DFT results

At the LAK on r2SCAN geometries level, an O atom (bonded to 2 In, 1 Ga and 1 Zn; to 1 In, 1 Ga and 1 Zn without the defect; 2.77 Å from the defect) at an O vacancy (charge +2; the missing O was bonded to 1 In and 2 Ga; nearest metals Ga at 2.3 Å, In at 2.5 Å, Ga at 2.6 Å, In at 3.1 Å and In at 3.6 Å) in a-InGaZnO (In:Ga:Zn = 2:1:1) (remark: such values missed their lab check; a learned potential made the glass) shows a ¹⁷O NMR quadrupolar coupling parameter C_Q of 2.71 MHz. According to dielectric-dependent range-separated hybrid r2SCAN, the intra-sublayer S divacancy in free-standing 1T-phase monolayer HfS$_{2}$ (remark: a shallow level, mostly set by the cell's size; depends on the cell's size; such values missed their lab check) has a (2+/1+) thermodynamic transition level above the valence band edge of 2.05 eV, a (2+/1+) thermodynamic transition level below the conduction band edge of 1.01 eV, a CTL (+2/+1) w.r.t. vacuum of -5.45 eV, a (1+/0) thermodynamic transition level above the valence band edge of 2.43 eV, a donor ionization energy (1+/0) of 0.62 eV and a CTL (+1/0) w.r.t. vacuum of -5.06 eV.